[DFT-PBEsol] AlN in P63mc, No. 186, ordered alloy with Sn substituting for 1 of 8 Al atoms, wurtzite, neutral Al7SnN8 cell (Cm), pulled along [0001] with lateral and shear stresses relaxed to zero (remark: may be of another magnetic state; the cell distorts with no load, and only one orientation of that was followed): true tensile stress (at 13.1% tensile strain) = 29.4 GPa